According to DFT (LDA), Cl substituting for S in a sheet of HfSnS2Se2 (25% Cl) has a D(E) averaged from about 0.4 eV below to about 0.4 eV above E_F of 0.185 states/eV per atom.